* CaY2O4 (calcium yttrium oxide) (Fd-3m, cubic): r2SCAN+D3(BJ) lowest zone-center optical phonon frequency (negative if imaginary) 93.11 cm^-1, average ε∞ 3.479, static refractive index n(0) averaged over directions 1.865, birefringence n∥ − n⊥ relative to the optic axis 0.000
* CsK3GaI5 (cesium potassium gallium iodide) (P1, triclinic): GGA-PBEsol volume 44.1 Å³/atom